First-principles data

| Formula | Symmetry | Case | Method | Remark | Result |
|---|---|---|---|---|---|
| intermediate of the gas-phase reaction CoCp(CO)2 + Si(CH3)(OSiH3)3 → Co(CH3)(CO)2 + Si(OSiH3)3(cyclo[CHCHCHCHCH]) | - | singlet, whose only reacting bonds are the old Co-C and the new Co-C; second reactant: a molecular model of a methyl; surface modeled: a low-k organosilicate | ωB97M-V//ωB97X-D3(BJ) | not checked against measurements | H(298 K) − ΣH(free reactants, 298 K) 192.2 kJ mol⁻¹ |
| copper cluster containing 5 atoms, supported on molybdenum(110) | - | lowest-energy non-flat-lying structure | r²SCAN+rVV10 | - | minimum Cu–Cu distance within the cluster 2.33 Å; d_min(Mo_surf) 2.49 Å; cluster charge by Bader (QTAIM) partitioning -0.93 e; net spin magnetisation of the cluster by Hirshfeld partitioning 0.0 μB; adhesion energy from a single-point free-cluster reference at the supported geometry (positive if bound) 10.62 eV |
| Ru | P63/mmc | free-standing 1.41 nm thick (10-10) film, 12 atomic layers, both faces Ru-terminated and cut 0.78 Å above the next layer, 300 K, current along [1-210] | RPBE on rescaled r²SCAN geometries | not checked against measurements; functionals differ widely on its moments | conductance per unit width in the ballistic limit (Fermi energy shifted by -0.2 eV) 21.4 G₀/nm; conductance per unit width in the ballistic limit (Fermi energy shifted by -0.1 eV) 23.0 G₀/nm; conductance per unit width in the ballistic limit (Fermi energy shifted by +0.1 eV) 24.8 G₀/nm; conductance per unit width in the ballistic limit (Fermi energy shifted by +0.2 eV) 24.4 G₀/nm |
| amorphous In-Ga-Zn oxide (In:Ga:Zn = 1:2:1) | - | Ga atom (with a share of the trapped electrons; neighbours O at 1.85, 1.87 and 1.95 Å; nearest metal In at 2.56 Å; 1.63 Å from the defect) at an O vacancy (charge 0; the missing O was bonded to 1 In, 2 Ga and 1 Zn; nearest metals Ga at 1.6 Å, In at 1.7 Å, Ga at 2.1 Å, Zn at 2.5 Å and Zn at 3.6 Å) | LAK ΔSCF on r²SCAN geometries | not checked against measurements; a learned potential made the glass | Ga 2p chemical shift in binding energy, referenced to the average of all Ga sites in the defect-free film -0.77 eV |
| L12 MgAg3 | - | - | TASK | not checked against measurements | combined area of the spin-up and spin-down Fermi surfaces 35.2 Å⁻²; average Fermi velocity 15.1 ×10⁵ m/s; density of states at the Fermi level 0.256 states/(eV atom) |
| amorphous Ga-Zn oxide (Ga:Zn = 2:1) | - | Zn atom (bonded to 4 O; 2.73 Å from the defect) at interstitial H (charge -1; as a hydroxyl; nearest metals Zn at 2.6 Å, Zn at 2.6 Å, Zn at 2.6 Å, Zn at 2.7 Å and Zn at 2.7 Å) | LAK on r²SCAN geometries | such values missed their lab check; a learned potential made the glass; metals trap two of the electrons, and in HSE06 such forms are almost never as stable as charge +1; includes a lasting rearrangement of the glass | C_Q(⁶⁷Zn) 30.8 MHz |
| the gas-phase dissociation AlOBr⁻ → AlBr + O⁻ | - | - | ωB97M-V//ωB97X-D3(BJ) | not checked against measurements | energy change on dissociation at 0 K 4.42 eV |
| first transition state in the aqueous cleavage of the Si-N bond of Si(NH2)2F-NHSiH3 (a cluster model of silicon nitride) by acid hydrolysis with H3O⁺ | - | no further explicit waters, etchant at 1 mol/L, associative path; at this point: Si-O forms and H transfer | B3LYP-D4/C-PCM | - | d(Si–N) for the bond to the leaving group 1.692 Å; magnitude of the imaginary vibrational frequency 1420 cm⁻¹; Si-O distance (forming bond) 1.904 Å; angle between the incoming and leaving groups at the reaction center 91 ° |
| amorphous SiO2 with 4.1 OH/nm² | - | band of the N-C stretch of CH2 bonded to C and N (mixed with the N-C stretch of CH3 bonded to N; skeletal bend at Hf bonded to three N and O; one mode per cell) at the reacting site before the step O-H* + O-Hf(NEtMe)3* → (O)2Hf(NEtMe)2* + HNEtMe (earlier: Hf(NEtMe)4 binds at O-H and loses NEtMe as HNEtMe), supercell cross-section 1.5 nm² | r²SCAN+rVV10 | not checked against measurements; one small patch, and a learned potential made the glass | IR band intensity per simulation cell (electric field along the surface normal) 3.8 km/mol |
| surface decomposition of CF3C(O)CC(CF3)O* to CF2C(O)CC(CF3)O* + F* on the Al termination of θ-CuAl2(001) | - | - | rev-vdW-DF2 | this method missed its lab check | activation energy from the adsorbed reactant 0.03 eV |
| a-In–Ga–Zn–O with cation ratio In:Ga:Zn = 2:2:1 | - | O atom (of a hydroxyl; neighbours In at 2.24 Å (which has 5 O), In at 2.25 Å (6 O), In at 2.37 Å (6 O); H at 0.993 Å; 0.99 Å from the defect) at interstitial H (charge -1; as a hydroxyl; nearest metals In at 2.6 Å, In at 2.8 Å, In at 2.9 Å, Ga at 3.0 Å and In at 3.1 Å) | LAK ΔSCF on r²SCAN geometries | a learned potential made the glass; the structure isn't a minimum in HSE06; metals trap two of the electrons, and in HSE06 such forms are almost never as stable as charge +1; includes a lasting rearrangement of the glass; without the cell's charged background, about 0.2 eV higher per unit of positive charge | O 1s chemical shift in binding energy, referenced to the average of all O sites in the defect-free film 1.22 eV |
| a free-standing (-111) film of 5 cation layers cut from monoclinic (P21/c) HfO2 | - | with 3 H2O taken up on each face per 44 Å² cell | r²SCAN+rVV10 | not checked against measurements | ⟨M–OH⟩ bond length for surface OH shared by 2 metal centers 2.18 Å; average Bader charge of surface OH bonded to 2 cations -0.69 e; average metal–H2O bond length of surface μ_1-H2O 2.28 Å; average Bader charge on surface H2O species coordinated to 1 metal atom 0.00 e |
| breakup of surface-bound RhCl(PF3)2 into adsorbed RhCl(PF3) and PF3 fragments on the (111) face of rhodium already carrying 3.8 NH per square nanometer | - | cell cross-section 1.57 nm^2 | harmonic transition-state theory on rev-vdW-DF2 | this method missed its lab check on clean surfaces' barriers; it may split as it lands; may be too fast, as any rise to the separated fragments isn't counted | log10 of the forward rate constant in s⁻¹ at 200 °C 9.9; log10 of the forward rate constant in s⁻¹ at 300 °C 10.4; log10 of the forward rate constant in s⁻¹ at 400 °C 10.7 |
| amorphous Ga-Zn oxide (Ga:Zn = 5:1) | - | Zn atom (bonded to 4 O and 1 H; to 4 O without the defect; 2.15 Å from the defect) at an O vacancy holding one H (charge -1; as H on metal; the missing O was bonded to 2 Ga and 2 Zn; nearest metals Ga at 1.4 Å, Ga at 1.7 Å, Ga at 2.1 Å, Ga at 3.0 Å and Ga at 3.6 Å) | r2SCAN | such values missed their lab check; a learned potential made the glass; metals trap two of the electrons, and in HSE06 such forms are almost never as stable as charge +1 | C_Q(⁶⁷Zn) 26.1 MHz; quadrupole asymmetry parameter η 0.62 |
| 4H-SiC | P63mc | P on Si's site, 4H polytype, charge +1, on the Si site with 4 C at 1.88 to 1.89 Å, atom: Si with 4 C at 1.87 to 1.92 Å, 3.1 Å from the defect | r²SCAN ΔSCF | such values missed their lab check; the frozen core may make Si's shifts 10 to 20% too large | Si 2p XPS chemical shift vs. the equivalent site in the defect-free crystal 0.49 eV; Si 2p core-level binding energy shift relative to the average over Si sites in the perfect crystal 0.47 eV; Si 2p BE shift due to initial-state effects, relative to the same lattice site in the pristine bulk 0.49 eV; final-state relaxation contribution to the Si 2p BE shift from the perfect-lattice value at the same site 0.00 eV |
| Ag | Fm-3m | Ir on Ag's site | PBEsol | this method missed its lab check | formation energy relative to the unstrained crystal at -1.5% hydrostatic volume strain -39 meV; formation energy relative to the unstrained crystal at +1.5% hydrostatic volume strain 40 meV; formation energy shift under -2% in-plane biaxial strain on (111) -25 meV; formation energy shift under +2% in-plane biaxial strain on (111) 97 meV; ΔE_f at -1% strain under uniaxial stress along [100] -2 meV; ΔE_f at +1% strain under uniaxial stress along [100] 6 meV |
| free-standing (001) slab of monoclinic (P21/c) Hf0.5Zr0.5O2 with 6 cation layers | - | Hf and Zr on alternate atomic planes, top and bottom surfaces each with 1 O exchanged for 1 NH per 27 Å² cell | r²SCAN on r²SCAN+rVV10 geometries | not checked against measurements; sensitive to the arrangement of H | unsigned vacuum potential jump ΔV_vac between opposite faces 0.13 eV |
| neutral H atom interacting with a neutral Re atom in vacuum | - | CM-frame energies, classical scattering off the repulsive wall of the lowest electronic state found | scalar-relativistic ωB97M-V | not checked against measurements | momentum-transfer cross section at 100 eV 1.19 Å²; momentum-transfer cross section at 300 eV 0.587 Å²; momentum-transfer cross section at 1000 eV 0.227 Å²; momentum-transfer cross section at 3000 eV 0.0841 Å² |
| neutral Al atom interacting with a neutral Pt atom in vacuum | - | CM-frame energies, classical scattering off the repulsive wall of the lowest electronic state found | scalar-relativistic r²SCAN | not checked against measurements | momentum-transfer cross section at 100 eV 3.87 Å²; momentum-transfer cross section at 300 eV 2.41 Å²; momentum-transfer cross section at 1000 eV 1.26 Å²; momentum-transfer cross section at 3000 eV 0.637 Å² |
| second saddle point on the path by which F⁻ cleaves the Si–O bond of the SiO2 model compound Si(OH)F2-OSiH3 in water | - | 2 further explicit waters, etchant at 1 mol/L, associative path; at this point: Si-O forms | ωB97M-V/SMD//B3LYP-D4 | - | Wiberg bond order (WBO) of the silicon–oxygen bond to the leaving group 0.63; IAO net charge q(Si) of the central atom 1.96 e; leaving-oxygen IAO charge -1.03 e; Wiberg index for the partially formed Si-O bond 0.14 |
| decomposition CCN* → C2* + N* over Si-terminated PtSi(011), indexed with b < a < c | - | - | harmonic transition-state theory on optB88-vdW//rev-vdW-DF2 | the same calculation in rev-vdW-DF2 missed its lab check on barriers; the surface itself rearranges | log10 of the forward rate constant in s⁻¹ at 200 °C -19.1; log10 of the forward rate constant in s⁻¹ at 300 °C -13.5; log10 of the forward rate constant in s⁻¹ at 400 °C -9.5; base-10 logarithm of the per-site reverse rate constant in s⁻¹ at 300 °C and unit coverages 1.7 |
| YNi4Si | Cmmm | a < b setting | RPBE + Boltzmann transport | the same calculation in r2SCAN missed its lab check | a-axis phonon-limited resistivity at 295 K 21.4 μΩ·cm; electron-phonon resistivity at 295 K along [010] 13.1 μΩ·cm; phonon-limited electrical resistivity along c at 295 K 16.4 μΩ·cm; directionally averaged electron-phonon resistivity at 295 K 16.3 μΩ·cm |
| N on C's site with added H near the interface of SiO2 on 4H-SiC(11-20) | - | interface 1, 2.4 Å inside the 4H-SiC | HSE06 | one site in one model; the passivant doesn't stay bonded at the defect; not checked against measurements | ΔE_pass (molecular H2 reference, E_F at 4H-SiC midgap, negative if exothermic) -0.68 eV |
| aqueous cleavage of the Si-N bond of Si(OH)2-NH in the ring Si(OH)2NH(SiH2NH)3 (a cluster model of silicon nitride) by F⁻ | - | associative pathway, 3 additional explicit waters, etchant concentration 1 mol/L | LC-ωPBE-D3(BJ)/SMD//B3LYP-D4 | this method missed its lab check | free energy of the pre-reaction complex with respect to the isolated reactants at 25 °C 27.7 kJ mol⁻¹; relative Gibbs energy of TS1 (Si-F formation, 25 °C, separated reactants taken as zero) 45.1 kJ mol⁻¹; Gibbs energy change from the separated reactants to the first intermediate (adduct) at 25 °C 35.1 kJ mol⁻¹; relative Gibbs energy of TS2 (hydrogen transfer, 25 °C, separated reactants as zero) 82.6 kJ mol⁻¹; Gibbs free energy of the second intermediate (adduct) relative to the separated reactants at 25 °C 81.6 kJ mol⁻¹; ΔG(INT3, adduct) vs. separated reactants at 25 °C 77.0 kJ mol⁻¹ |
| dangling bond on an O atom bonded to three Hf, near the interface between amorphous HfO2 and 1L MoS2 | - | in the amorphous HfO2, 2.0 Å away from interface 1 | HSE06+D3(BJ) | one site in one model; the glass itself may hold the carrier; the carrier is trapped on other atoms nearby; this method missed its lab check | CTL (0/-1) referenced to the VBM of single-layer MoS2 0.31 eV |
| HfO2:Al,Ti (Pbcn, cation fractions 12.5% Al and 6.25% Ti, compensating V_O on 3.12% of O sites) | - | zero external stress, random alloy modelled by one Hf26Al4Ti2O62 SQS | r²SCAN+rVV10 | not checked against measurements | short lattice constant of the pseudocubic cell 4.860 Å; middle pseudocubic lattice parameter 5.128 Å; length of the longest pseudocubic cell edge 5.584 Å |
| gaseous SiCl(NMe2)3 | - | name: chlorotris(dimethylamino)silane | binary-encounter-Bethe (BEB) theory on Hartree-Fock orbitals with an ωB97M-V threshold | not checked against measurements | σ_max (total electron-impact ionization) 28.9 Å²; electron ionization (EI) cross-section peak energy 75 eV |
| clean Ir(111) surface | - | Ta atom (bonded to 5 Cl, and to 3 Ir of the surface) of intact adsorbed TaCl5, surface coverage 0.98 nm⁻² | PBEsol ΔSCF on r²SCAN+rVV10 geometries | its lab check passed, but had no case like this; its calibration, in a metal, may not carry over; less sure for a transition metal in a compound | Ta 4f7/2 binding energy (referenced to the Fermi level, calibrated to one measured line) 24.12 eV |
| the aqueous reaction H3PO4 + GeF3(OSiH3) → P(O)(OH)2(OGeF3) + SiH3(OH) | - | undissociated molecules at 1 mol/L in pure water, no explicit solvent | ωB97M-V/C-PCM//B3LYP-D4 | checked against only a few measurements | change in Gibbs energy on reaction at 25 °C 22.7 kJ mol⁻¹ |
| clean Si(001)-2×1 | - | reaction P (adatom) + Si (top layer) → P (top layer) + Si (adatom) (an adatom's exchange into the top layer), 2.36 nm² cell | transition-state theory on rev-vdW-DF2//r²SCAN+rVV10 | not checked against measurements; a bare dimer is flat rather than buckled in some state; a lower path may exist; a structure isn't fully relaxed; its electronic state is in doubt; the path was followed in a higher electronic state | log10 of k in 1/s for the activated step at a temperature of 400 °C 0.5; log10 of k in 1/s for the activated step at a temperature of 600 °C 3.3; log10 of k in 1/s for the activated step at a temperature of 800 °C 5.1; log10 of k in 1/s for the activated step at a temperature of 1000 °C 6.4 |
| Sr4In2N | I41/amd | geometry optimized at the r²SCAN level | HSE06 | - | product of bulk resistivity and electron mean free path for current along a, with constant mean free path 30.7 ×10⁻¹⁶ Ω m²; resistivity–mean free path product for transport along c, constant-λ approximation 159 ×10⁻¹⁶ Ω m²; ratio λ/⟨σ⟩ of mean free path to direction-averaged conductivity (constant λ) 42.0 ×10⁻¹⁶ Ω m² |
| zinc oxide (ZnO) | - | oxygen vacancy paired with the oxygen vacancy, charge +1, spin 1/2, about C1 symmetry, nucleus: Zn with 3 O at 1.93 to 1.94 Å, 3.35 Å from the atom with the most spin | DD-PBE0 on HSE06 geometries | this charge is never the stable one; the isotropic part lacks core polarization | ⁶⁷Zn isotropic hyperfine interaction A_iso 70.4 MHz; Zn-67 anisotropic HFCC A_dip (A∥ = A_iso + 2A_dip) 5.38 MHz |